Relaxed structures from a DFT study of interstitial O near the interface of amorphous Al2O3 on amorphous InGaZn4O7

They can include metastable forms and reference structures, such as a clean host or a free molecule. Learned potentials proposed many of the starting structures, and made any amorphous part.

A periodic cell (Al52Ga11In11O156Zn44, charge -2), relaxed in HSE06:
274
Lattice="11 0 0 0 11 0 0 0 25.5228" pbc="T T T"
Al 3.602 1.341 -0.002
Zn 3.538 4.391 0.029
Zn 0.539 1.33 0.149
O 5.49 3.876 0.172
O 8.531 7.756 0.169
Al 10.663 4.584 0.329
Zn 2.2 6.993 0.379
Zn 10.483 7.907 0.387
Zn 5.06 8.623 0.364
Ga 6.612 0.479 0.504
O 6.962 9.71 0.567
In 7.541 5.816 0.675
O 3.17 8.842 0.741
Zn 8.607 2.251 1.415
O 2.969 5.609 1.409
O 5.974 7.197 1.414
O 3.95 1.823 1.665
O 10.43 1.529 1.804
O 6.855 1.326 2.108
O 7.768 3.935 2.056
O 10.848 4.464 2.114
O 0.866 7.591 2.108
In 7.738 8.44 2.099
In 5.712 3.167 2.257
Zn 4.438 6.5 2.374
O 8.571 6.547 2.53
Zn 1.345 5.689 2.572
Zn 2.365 8.911 2.597
Zn 10.762 10.868 2.797
O 9.537 9.351 2.912
O 1.699 10.695 2.91
Ga 3.063 0.944 3.048
Zn 0.333 2.759 3.135
O 4.839 4.84 3.282
In 8.951 4.795 3.612
Zn 10.505 7.72 3.57
O 3.791 7.918 3.594
O 6.954 9.588 3.606
O 2.181 2.44 3.767
O 4.389 0.011 3.883
Zn 6.292 0.638 3.888
O 5.589 2.534 4.342
O 1.963 5.452 4.435
Zn 5.314 8.894 4.432
Ga 8.628 10.007 4.559
O 10.22 3.353 4.675
In 3.417 3.832 4.66
O 10.27 0.147 4.76
Zn 5.774 5.647 4.787
O 0.898 8.377 4.901
O 9.98 6.254 4.96
Zn 2.585 7.327 5.042
O 7.598 4.981 5.259
O 7.69 0.413 5.365
Zn 0.891 10.292 5.426
O 6.328 7.312 5.505
In 0.396 4.786 5.721
O 8.926 8.568 5.662
Zn 4.253 0.355 5.801
Zn 9.454 1.53 5.943
Ga 8.104 6.83 5.858
O 4.67 4.598 6.058
In 6.468 3.164 6.182
O 5.23 9.708 6.185
O 2.405 0.167 6.26
O 1.854 3.553 6.644
In 10.684 7.888 6.621
O 3.261 7.751 6.788
O 5.387 1.428 7.013
Zn 6.694 10.796 6.976
Zn 1.588 1.635 7.116
O 8.238 2.452 7.15
Zn 5.311 8.112 7.218
O 0.565 6.132 7.368
O 0.597 9.541 7.426
O 10.742 1.443 7.597
Zn 2.655 9.506 7.576
O 8.755 6.918 7.665
Zn 4.74 5.1 7.928
Zn 2.367 6.719 8.138
O 6.308 4.049 8.157
Ga 2.002 3.814 8.527
O 5.619 6.755 8.521
O 6.898 9.676 8.531
Zn 4.283 1.193 8.625
Zn 9.78 2.85 8.577
Zn 7.108 2.417 8.822
Zn 7.334 5.648 8.836
Zn 0.077 10.874 8.762
Zn 10.237 5.705 8.919
O 3.888 10.295 8.862
O 2.596 2.127 8.95
O 3.154 5.139 8.999
In 8.471 8.509 9.216
O 0.365 4 9.297
O 8.784 4.473 9.355
O 2.142 8.023 9.487
O 9.568 10.177 9.806
O 5.794 1.456 9.903
O 8.652 2.071 10.132
O 10.325 7.25 10.094
Zn 5.75 10.246 10.146
O 1.222 0.061 10.371
O 7.56 7.09 10.418
Zn 5.593 7.249 10.406
In 2.877 9.641 10.639
Ga 1.033 7.354 10.8
Ga 8.597 0.404 10.894
In 2.252 1.738 11.199
Ga 8.47 3.718 11.152
Zn 3.513 5.179 11.186
O 4.743 8.78 11.189
Zn 0.391 4.425 11.32
Ga 5.476 2.519 11.355
O 3.799 3.274 11.419
O 6.651 3.95 11.361
O 1.715 5.784 11.44
O 7.188 10.447 11.457
O 3.803 0.316 11.565
Zn 10.858 10.037 11.56
Zn 8.975 6.962 11.782
O 9.616 4.999 11.868
O 1.277 8.773 11.935
O 4.998 6.146 11.989
O 0.631 2.697 12.122
O 9.761 0.416 12.31
O 9.483 8.638 12.682
Zn 6.516 5.28 12.844
O 8.426 2.643 12.904
Zn 4.791 7.88 12.98
O 5.628 1.732 13.145
Zn 7.882 9.687 13.111
Al 4.181 0.586 13.242
Ga 10.158 2.023 13.197
O 2.95 1.74 13.562
O 8.013 6.248 13.661
Zn 0.14 8.418 13.726
Zn 9.844 5.456 13.878
Zn 4.246 3.272 13.967
O 0.45 6.555 13.992
O 3.127 7.579 14.005
O 6.369 8.46 14.072
Ga 7.133 2.407 14.182
Zn 1.472 2.793 14.171
O 2.709 4.508 14.302
O 4.281 10.148 14.262
O 10.477 3.739 14.416
Al 2.104 6.186 14.411
O 0.126 1.326 14.549
O 6.199 4.051 14.453
O 1.309 9.772 14.577
O 7.248 10.762 14.662
Al 7.558 7.418 14.948
Al 2.906 9.101 14.881
Al 5.803 9.864 15.275
Al 0.372 10.949 15.534
O 7.849 1.943 15.838
O 8.967 7.875 15.821
O 4.179 2.803 15.906
O 9.747 10.393 16.017
Al 8.194 0.204 16.073
Al 10.77 3.742 16.123
Al 6.188 4.932 16.062
Al 3.051 4.184 16.211
O 4.468 5.346 16.226
O 2.043 6.083 16.224
O 6.61 6.608 16.154
O 1.485 3.2 16.294
O 3.364 8.793 16.525
O 5.317 0.189 16.589
O 10.465 5.372 16.689
O 6.387 8.999 16.719
O 0.618 8.482 16.795
O 7.71 4.419 16.923
O 1.114 0.413 16.994
Al 9.85 8.814 16.994
Al 4.77 1.754 17.128
Al 0.609 6.684 17.211
O 9.925 2.832 17.311
Al 8.035 2.73 17.505
Al 3.477 6.246 17.481
Al 1.599 1.935 17.58
Al 8.942 5.705 17.716
Al 2.09 8.919 17.674
O 7.716 0.069 17.788
Al 6.341 7.522 17.774
O 3.045 4.564 18.042
Al 6.091 10.295 17.991
O 3.27 1.545 18.07
O 6.103 2.586 18.058
O 10.123 7.177 18.166
O 2.161 7.19 18.426
O 4.879 6.672 18.494
O 7.582 6.549 18.594
O 9.587 9.578 18.644
O 1.07 2.874 18.998
O 2.287 10.02 18.978
O 8.718 1.974 19.121
O 5.928 8.872 19.078
Al 8.944 0.176 19.24
Al 10.176 3.09 19.156
O 9.207 4.641 19.195
O 5.14 0.246 19.352
Al 3.353 0.373 19.373
Al 2.473 4.08 19.623
Al 5.713 3.082 19.696
Al 10.031 8.218 19.677
O 1.084 5.32 20.023
O 6.374 4.678 20.087
Al 5.148 5.939 20.08
O 3.94 3.038 20.194
Al 8.057 5.629 20.186
O 0.695 8.379 20.218
O 10.682 0.343 20.297
Al 1.962 6.995 20.29
O 9.1 7.062 20.501
Al 1.093 10.139 20.474
O 3.525 5.546 20.612
Al 5.024 8.627 20.557
O 7.784 10.808 20.572
Al 6.152 0.336 20.904
O 2.412 0.43 20.86
O 3.299 8.264 20.926
O 10.481 3.081 20.992
O 5.976 2.079 21.145
O 5.83 7.148 21.191
Al 0.48 4.454 21.419
O 5.263 9.979 21.637
Al 10.736 1.48 21.69
O 9.56 9.185 21.688
Al 4.37 2.582 21.885
O 2.09 3.824 21.988
O 8.31 5.56 22.055
O 1.794 6.626 22.114
Al 9.003 7.398 22.183
Al 8.456 10.476 22.213
O 0.945 10.081 22.406
Al 3.234 5.321 22.48
Al 2.329 0.327 22.624
O 9.236 1.141 22.555
Al 2.95 8.041 22.713
O 3.977 1.13 22.799
O 4.685 4.062 22.836
O 1.059 1.647 22.948
O 6.816 0.317 22.957
O 10.739 4.852 22.983
O 7.591 7.943 23.029
O 4.183 6.801 23.131
Al 5.95 7.206 23.08
O 10.4 7.482 23.312
Al 10.576 9.302 23.335
O 7.524 3.375 23.426
Al 8.912 4.614 23.351
O 3.253 9.808 23.449
Al 5.05 10.531 23.372
Al 7.874 1.649 23.542
Al 1.616 3.284 23.743
Al 0.791 6.361 23.654
O 8.932 9.962 23.923
Al 6.018 4.216 24.017
O 2.249 5.082 24.067
O 5.711 8.857 24.081
O 6.491 5.879 24.234
O 1.924 7.844 24.197
Al 7.672 8.893 24.552
O 2.989 2.743 24.745
Al 2.092 9.552 24.953
O 5.029 0.39 25.069
O 0.372 3.172 25.086
O 9.047 4.749 25.133
O 0.279 9.52 25.069
O 7.974 1.455 25.266
O 2.157 0.321 25.368
O 0.332 6.149 25.433

A periodic cell (Al52Ga11In11O156Zn44, charge +2), relaxed in HSE06:
274
Lattice="11 0 0 0 11 0 0 0 25.5228" pbc="T T T"
Al 3.646 1.349 0.033
Zn 3.62 4.372 0.093
Zn 0.573 1.342 0.163
O 5.571 3.91 0.175
O 8.614 7.787 0.17
Al 10.706 4.617 0.344
Zn 2.29 6.947 0.316
Zn 5.122 8.651 0.347
Zn 10.562 7.94 0.437
Ga 6.66 0.498 0.494
O 7.032 9.734 0.559
In 7.614 5.841 0.656
O 3.225 8.829 0.743
Zn 8.651 2.283 1.391
O 3.021 5.617 1.433
O 6.04 7.214 1.389
O 3.997 1.862 1.688
O 10.456 1.544 1.808
O 7.819 3.965 2.039
O 6.908 1.343 2.102
O 10.882 4.497 2.128
O 0.888 7.611 2.085
In 7.767 8.45 2.099
In 5.782 3.186 2.249
Zn 4.506 6.525 2.354
O 8.667 6.578 2.543
Zn 1.387 5.714 2.563
Zn 2.4 8.884 2.582
Zn 10.713 10.888 2.769
O 9.556 9.338 2.948
Ga 3.084 0.952 3.024
O 1.699 10.672 3.021
Zn 0.356 2.789 3.132
O 4.923 4.869 3.272
Zn 10.509 7.673 3.519
In 8.968 4.806 3.617
O 3.818 7.897 3.601
O 6.976 9.552 3.638
Zn 6.331 0.607 3.835
O 2.197 2.424 3.787
O 4.417 10.992 3.827
O 5.551 2.519 4.338
O 1.984 5.428 4.434
Zn 5.303 8.916 4.428
In 3.491 3.841 4.556
Ga 8.666 9.965 4.598
O 10.226 3.363 4.676
O 10.299 0.125 4.772
Zn 5.786 5.701 4.811
O 0.959 8.363 4.85
O 9.988 6.288 5.01
Zn 2.639 7.275 5.05
Zn 1.085 10.316 5.063
O 7.685 0.38 5.347
O 7.603 4.983 5.261
O 6.373 7.342 5.554
Zn 4.26 0.442 5.706
In 0.407 4.796 5.715
O 8.944 8.596 5.812
Zn 9.42 1.513 5.888
Ga 8.147 6.819 5.894
O 4.652 4.611 6.045
In 6.453 3.197 6.146
O 2.402 0.177 6.204
O 5.059 9.699 6.195
In 10.786 7.91 6.561
O 1.763 3.538 6.715
O 3.267 7.657 6.829
Zn 6.63 10.741 6.877
O 5.38 1.414 7.011
Zn 1.486 1.626 6.973
O 8.181 2.406 7.114
Zn 5.327 8.066 7.203
O 0.556 6.109 7.417
Zn 2.792 9.527 7.407
O 10.692 1.402 7.594
O 0.8 9.318 7.601
O 8.7 6.801 7.725
Zn 4.678 5.076 7.923
O 6.24 3.981 8.173
Zn 2.316 6.753 8.211
O 6.766 9.592 8.426
Zn 4.199 1.123 8.527
Zn 9.667 2.771 8.507
O 5.588 6.704 8.533
Ga 1.938 3.785 8.55
Zn 0.032 10.749 8.596
Zn 6.947 2.263 8.724
Zn 7.302 5.551 8.792
O 2.564 2.088 8.944
Zn 10.254 5.638 8.921
O 3.822 10.247 8.922
O 3.124 5.061 9.098
In 8.292 8.402 9.095
O 8.8 4.375 9.306
O 0.418 3.967 9.528
O 9.5 9.998 9.664
O 5.648 1.33 9.89
O 2.402 7.632 9.877
Zn 5.671 10.166 10.034
O 8.536 1.931 10.06
O 1.131 10.901 10.237
O 10.427 7.004 10.283
O 7.518 6.992 10.409
Zn 5.519 7.223 10.39
Ga 8.519 0.23 10.729
In 2.819 9.55 10.66
In 2.081 1.636 10.953
Ga 8.401 3.591 11.018
Ga 1.074 7.177 11.009
Zn 3.482 5.084 11.096
O 4.737 8.797 11.227
Ga 5.39 2.395 11.332
O 6.597 3.8 11.307
Zn 10.789 9.863 11.318
O 7.138 10.277 11.332
Zn 0.347 4.334 11.487
O 3.721 3.175 11.621
Zn 8.958 6.822 11.724
O 3.324 0.25 11.869
O 9.505 4.832 11.874
O 4.9 6.095 11.97
O 1.141 8.701 12.021
O 1.721 5.714 12.051
O 9.691 0.202 12.155
O 0.666 2.53 12.2
Zn 6.384 5.146 12.733
O 9.269 8.423 12.775
O 5.575 1.492 13.011
Ga 10.127 1.728 13.035
O 8.483 2.577 12.954
Zn 4.78 7.865 12.959
Zn 7.72 9.544 13.02
Al 4.043 0.573 13.406
O 7.811 6.025 13.741
Zn 10.929 8.416 13.665
Zn 4.225 3.345 13.787
Zn 9.207 4.746 13.821
Al 2.111 6.136 13.84
O 3.079 7.62 13.898
Ga 7.082 2.026 14.063
Zn 1.428 2.569 14.191
O 6.324 8.37 14.151
O 3.17 1.773 14.28
O 6.19 3.787 14.263
O 10.689 3.853 14.433
O 2.86 4.608 14.361
O 0.538 6.73 14.446
O 4.163 10.071 14.38
O 10.95 1.24 14.545
O 7.119 10.82 14.505
O 1.052 9.688 14.646
Al 2.684 9.093 14.757
Al 7.321 7.144 15.034
Al 5.761 9.828 15.255
Al 0.125 10.874 15.568
O 7.831 1.861 15.792
Al 6.187 4.477 15.948
O 9.49 10.152 15.905
Al 7.985 0.112 16.053
Al 10.792 3.77 16.144
O 6.175 6.242 16.064
O 4.619 3.506 16.205
Al 2.893 4.333 16.191
Al 0.572 6.649 16.207
O 8.713 7.334 16.182
O 1.514 3.175 16.258
O 2.265 6.098 16.277
O 5.409 0.306 16.541
O 2.589 9.053 16.578
O 10.46 5.409 16.747
O 4.408 7.761 16.688
O 6.651 9.09 16.667
O 7.766 4.281 16.751
O 0.761 0.407 17.047
Al 9.471 8.736 17.001
Al 4.86 1.918 17.111
O 0.18 8.142 17.114
O 3.9 9.019 17.073
O 9.954 2.803 17.276
Al 1.536 1.846 17.499
Al 8.082 2.596 17.485
Al 8.766 5.62 17.464
Al 3.456 6.424 17.688
Al 6.176 7.456 17.731
O 7.704 0.221 17.814
O 3.277 1.578 17.87
O 3.167 4.651 17.956
Al 6.097 10.352 18.01
O 6.21 2.601 18.107
Al 1.524 8.782 18.219
O 7.643 6.601 18.465
O 5.005 6.377 18.594
O 9.313 9.496 18.615
O 2.381 7.311 18.705
O 1.118 2.851 18.893
O 2.268 10.206 18.935
O 9.274 4.714 19.031
O 5.795 8.848 18.972
Al 10.216 3.151 19.124
Al 8.907 0.271 19.247
O 8.752 2.058 19.154
O 5.155 0.304 19.325
Al 3.383 0.498 19.314
Al 2.506 3.962 19.418
Al 5.819 3.126 19.741
O 0.612 8.713 19.851
O 1.319 5.2 20.049
Al 9.896 8.659 20.021
O 3.976 3.075 20.09
Al 8.209 5.673 20.086
O 10.625 0.393 20.247
O 6.563 4.684 20.153
Al 5.316 5.909 20.231
Al 2.312 6.773 20.403
O 9.254 7.128 20.385
Al 1.141 10.351 20.423
Al 5.027 8.662 20.56
O 7.759 10.846 20.564
O 2.428 0.624 20.825
O 3.703 5.594 20.782
Al 6.131 0.407 20.934
O 10.603 3.118 20.941
O 3.321 8.292 20.99
O 5.924 2.13 21.184
O 5.92 7.239 21.218
Al 0.692 4.393 21.466
O 9.547 9.261 21.645
O 5.256 10.031 21.62
Al 10.738 1.523 21.694
Al 4.242 2.671 21.88
O 8.49 5.584 21.974
O 2.286 3.735 22.101
O 1.839 6.607 22.131
Al 9.051 7.333 22.15
Al 8.429 10.544 22.232
O 0.954 10.138 22.304
O 9.226 1.197 22.516
Al 2.349 0.383 22.606
Al 3.361 5.334 22.61
O 3.979 1.172 22.8
Al 3.002 8.085 22.762
O 6.832 0.362 22.944
O 4.764 4.099 22.855
O 1.045 1.66 22.983
O 10.862 4.822 22.982
O 7.685 7.96 23.022
Al 6.016 7.271 23.108
O 4.246 6.864 23.201
O 10.473 7.528 23.212
Al 9.003 4.625 23.323
Al 10.636 9.345 23.344
O 7.595 3.435 23.385
Al 5.064 10.581 23.377
Al 7.883 1.712 23.529
O 3.254 9.863 23.465
Al 0.825 6.382 23.654
Al 1.667 3.299 23.823
O 8.99 10.001 23.886
Al 6.096 4.251 24.019
O 2.32 5.12 24.128
O 5.781 8.911 24.059
O 6.582 5.914 24.205
O 1.94 7.882 24.192
Al 7.758 8.916 24.555
O 3.044 2.751 24.783
O 0.323 9.565 25.047
Al 2.14 9.581 24.996
O 5.065 0.404 25.077
O 0.424 3.193 25.138
O 9.11 4.776 25.104
O 7.995 1.499 25.245
O 0.364 6.182 25.415
O 2.201 0.328 25.487

A periodic cell (Al52Ga11In11O156Zn44, charge -1, net moment 1 μB), relaxed in HSE06:
274
Lattice="11 0 0 0 11 0 0 0 25.5228" pbc="T T T"
Al 3.602 1.299 0.029
Zn 3.56 4.343 0.025
Zn 0.54 1.289 0.16
O 5.516 3.859 0.163
O 8.548 7.727 0.17
Al 10.695 4.551 0.332
Zn 2.233 6.941 0.361
Zn 10.506 7.873 0.383
Zn 5.084 8.613 0.375
Ga 6.633 0.465 0.491
O 6.974 9.693 0.572
In 7.572 5.8 0.667
O 3.19 8.804 0.753
Zn 8.609 2.258 1.404
O 2.994 5.572 1.409
O 6.007 7.167 1.417
O 3.953 1.818 1.684
O 10.426 1.52 1.811
O 6.868 1.326 2.096
O 7.768 3.951 2.052
O 10.868 4.448 2.116
O 0.873 7.572 2.082
In 7.748 8.431 2.101
In 5.716 3.159 2.259
Zn 4.454 6.487 2.369
O 8.646 6.561 2.549
Zn 1.363 5.674 2.557
Zn 2.364 8.884 2.591
Zn 10.746 10.866 2.792
O 9.541 9.343 2.921
O 1.695 10.662 3.014
Ga 3.066 0.93 3.062
Zn 0.332 2.753 3.14
O 4.847 4.832 3.295
Zn 10.483 7.674 3.514
In 8.936 4.792 3.624
O 3.806 7.903 3.594
O 6.966 9.577 3.616
O 2.179 2.425 3.784
Zn 6.317 0.635 3.873
O 4.411 10.996 3.869
O 5.597 2.525 4.348
O 1.959 5.453 4.428
Zn 5.311 8.91 4.428
Ga 8.644 9.999 4.567
O 10.206 3.359 4.673
In 3.415 3.836 4.652
O 10.28 0.141 4.765
Zn 5.761 5.652 4.805
O 0.901 8.355 4.848
O 9.957 6.269 4.993
Zn 2.593 7.316 5.033
O 7.587 4.982 5.273
Zn 0.974 10.288 5.275
O 7.702 0.413 5.362
O 6.323 7.314 5.522
In 0.378 4.809 5.703
O 8.908 8.587 5.716
Zn 4.28 0.38 5.775
Zn 9.437 1.53 5.937
Ga 8.1 6.836 5.882
O 4.651 4.597 6.077
O 2.419 0.186 6.215
In 6.465 3.18 6.19
O 5.216 9.71 6.198
O 1.822 3.572 6.611
In 10.707 7.907 6.57
O 3.24 7.768 6.789
O 5.41 1.429 7.005
Zn 1.547 1.645 7.024
Zn 6.707 10.784 6.96
O 8.222 2.451 7.172
Zn 5.284 8.088 7.196
O 0.555 6.147 7.374
O 0.645 9.517 7.408
Zn 2.682 9.563 7.529
O 10.725 1.469 7.581
O 8.723 6.91 7.697
Zn 4.709 5.095 7.959
O 6.282 4.047 8.184
Zn 2.345 6.763 8.15
Ga 1.968 3.856 8.469
O 5.585 6.764 8.536
O 6.906 9.717 8.55
Zn 4.298 1.191 8.576
Zn 9.743 2.869 8.57
Zn 0.023 10.85 8.665
O 2.601 2.153 8.829
Zn 7.075 2.404 8.838
Zn 7.305 5.665 8.838
Zn 10.21 5.741 8.899
O 3.865 10.322 8.88
O 3.107 5.155 9.025
In 8.461 8.52 9.207
O 0.358 4.004 9.308
O 8.771 4.501 9.365
O 2.221 7.941 9.614
O 9.549 10.203 9.809
O 5.736 1.465 9.937
O 10.335 7.265 10.108
O 1.204 0.002 10.24
O 8.629 2.105 10.159
Zn 5.801 10.284 10.151
O 7.532 7.128 10.431
Zn 5.555 7.294 10.408
In 2.881 9.649 10.653
Ga 8.63 0.447 10.938
In 2.199 1.732 10.898
Ga 1.025 7.344 10.86
Ga 8.437 3.77 11.154
Zn 3.441 5.191 11.232
O 4.773 8.869 11.211
Zn 0.341 4.432 11.304
Ga 5.415 2.572 11.362
O 3.71 3.265 11.399
O 6.615 3.984 11.38
Zn 10.855 10.045 11.468
O 7.207 10.52 11.498
O 1.645 5.801 11.649
O 3.584 0.386 11.69
Zn 8.962 6.986 11.773
O 9.594 5.044 11.878
O 0.724 2.643 12.02
O 4.935 6.199 11.99
O 1.238 8.791 11.977
O 9.868 0.479 12.312
O 9.467 8.675 12.666
Zn 6.478 5.354 12.827
O 8.46 2.705 12.933
Zn 4.742 7.941 12.986
O 5.607 1.786 13.143
Zn 7.836 9.661 13.112
Ga 10.219 2.101 13.155
Al 4.102 0.698 13.312
O 8.001 6.289 13.647
Zn 0.115 8.578 13.718
Zn 1.633 3.11 13.816
O 3.038 1.847 13.995
Zn 9.796 5.506 13.971
O 3.056 7.731 14
Zn 4.355 3.328 14.123
O 10.797 3.874 14.077
O 6.333 8.446 14.089
Ga 7.131 2.45 14.164
O 2.816 4.648 14.281
O 4.26 10.212 14.252
O 6.231 4.123 14.439
O 0.416 6.775 14.439
Al 2.174 6.299 14.485
O 1.246 10.01 14.555
O 7.211 10.761 14.642
O 10.792 1.652 14.843
Al 2.831 9.267 14.88
Al 7.535 7.413 14.958
Al 5.758 9.884 15.254
Al 0.311 0.151 15.551
O 9.002 7.934 15.733
Al 10.762 3.397 15.812
O 7.79 1.969 15.851
O 9.705 10.487 15.939
Al 8.123 0.237 16.05
O 4.487 3.116 16.122
Al 6.032 4.88 16.116
O 10.119 5.179 16.142
O 1.537 3.231 16.243
Al 3.018 4.293 16.23
O 4.375 5.581 16.16
O 6.695 6.532 16.208
O 1.952 6.068 16.286
Al 0.204 6.654 16.371
O 3.276 8.923 16.501
O 5.354 0.221 16.578
O 0.547 8.457 16.748
O 6.304 8.966 16.684
Al 9.834 8.97 16.844
O 0.975 0.542 17.049
O 7.533 4.349 17.076
Al 4.84 1.779 17.18
O 9.896 2.929 17.264
Al 1.656 2.003 17.548
Al 8.016 2.657 17.564
Al 9.002 5.403 17.585
Al 3.474 6.251 17.575
Al 6.288 7.517 17.73
Al 2.043 8.777 17.691
O 7.729 10.961 17.773
O 10.185 6.801 17.933
O 3.297 1.505 18.014
Al 6.067 10.259 17.987
O 3.099 4.558 18.05
O 6.184 2.433 18.2
O 5.028 6.492 18.491
O 7.65 6.465 18.539
O 2.471 7.287 18.571
O 9.597 9.398 18.561
O 2.142 9.994 18.919
O 1.119 2.875 18.983
O 8.823 1.849 19.062
Al 10.247 2.998 19.116
O 5.934 8.79 19.055
Al 8.981 0.043 19.249
O 9.233 4.535 19.186
Al 3.281 0.289 19.306
Al 10.137 7.898 19.342
O 5.079 0.128 19.351
Al 2.511 4.076 19.62
Al 5.744 3.047 19.764
O 6.459 4.638 20.137
O 1.136 5.276 20.066
Al 5.202 5.888 20.134
O 3.971 3.034 20.179
Al 8.139 5.47 20.234
O 0.649 8.235 20.153
O 10.646 0.242 20.277
Al 2.027 6.956 20.304
O 8.929 7.114 20.3
Al 1.037 10.033 20.443
O 3.575 5.518 20.64
Al 5.031 8.601 20.569
O 7.768 10.755 20.56
O 2.38 0.376 20.812
Al 6.132 0.291 20.892
O 10.533 3 20.962
O 3.309 8.275 20.971
O 5.954 2.023 21.178
O 5.85 7.128 21.203
Al 0.545 4.351 21.427
Al 10.742 1.397 21.674
O 9.553 9.176 21.733
O 5.292 9.933 21.658
Al 4.313 2.557 21.892
O 2.165 3.737 22.006
O 8.496 5.557 22.002
O 1.845 6.587 22.128
Al 9.024 7.442 22.069
Al 8.435 10.446 22.232
O 0.959 9.993 22.359
O 9.234 1.107 22.534
Al 3.272 5.293 22.509
Al 2.331 0.258 22.57
Al 2.971 8.017 22.741
O 3.962 1.077 22.771
O 4.718 4.031 22.834
O 1.061 1.571 22.946
O 6.823 0.296 22.974
O 10.811 4.754 22.994
O 7.624 7.905 23.008
Al 5.975 7.193 23.092
O 4.214 6.778 23.159
O 10.419 7.422 23.238
Al 10.572 9.256 23.324
O 7.573 3.38 23.382
Al 8.975 4.604 23.36
Al 5.059 10.516 23.382
Al 7.887 1.641 23.525
O 3.256 9.789 23.477
Al 0.81 6.325 23.639
Al 1.629 3.229 23.754
Al 6.054 4.188 24.009
O 8.936 9.949 23.953
O 2.279 5.037 24.076
O 5.742 8.828 24.089
O 6.556 5.844 24.2
O 1.935 7.813 24.208
Al 7.691 8.859 24.547
O 3.01 2.687 24.739
O 0.287 9.486 25.047
Al 2.102 9.523 24.975
O 5.034 0.366 25.077
O 0.398 3.127 25.104
O 9.079 4.718 25.138
O 7.972 1.472 25.253
O 0.348 6.118 25.415
O 2.16 0.272 25.475
